Calculated properties

In experiments on AlSb (F-43m), the band gap is 1.6 eV (300 K). Calculations on AlSb (Cmcm, #63) with DFT-LDA yield a calculated band gap E$_g$ of 0.00 eV.
With DFT (PBEsol), we obtain for a (0001) film of Te (about 8 Å thick, with S for the outermost Te) a calculated band gap E$_g$ of 0.00 eV.